Simulation summary

PET-OMat-S+D3(BJ) (machine-learned potential) gives Al6GaP7 (#119) an elastic stiffness constant C44 of 62.34 GPa, a VRH Poisson's ratio of 0.267, a Vickers hardness (empirical model) of 7.222 GPa, an aggregate compressional wave velocity VP of 7.572 km/s, a speed of sound (shear waves, polycrystal) of 4.267 km/s and an elastic Debye temperature θD of 518.5 K.
PET-OMAD-S (machine-learned potential) gives Sc2YAlN4 (P4/mmm) an elastic stiffness constant C44 of 137.1 GPa, a VRH Poisson's ratio of 0.192, an aggregate compressional wave velocity VP of 8.896 km/s, a speed of sound (shear waves, polycrystal) of 5.492 km/s and an elastic Debye temperature θD of 799.6 K.
PET-OMAD-S (machine-learned potential) gives Cd3ZnBe2SSe5 (#156) an elastic stiffness constant C44 of 19.43 GPa, a VRH Poisson's ratio of 0.332, an aggregate compressional wave velocity VP of 4.169 km/s, a speed of sound (shear waves, polycrystal) of 2.092 km/s and an elastic Debye temperature θD of 246.9 K.
MACE-MPA-0 (machine-learned potential) gives CrHf2CN2 (#139) (remark: not the ground state) an elastic stiffness constant C44 of 103.7 GPa, a VRH Poisson's ratio of 0.284, an aggregate compressional wave velocity VP of 6.020 km/s, a speed of sound (shear waves, polycrystal) of 3.308 km/s and an elastic Debye temperature θD of 497.3 K.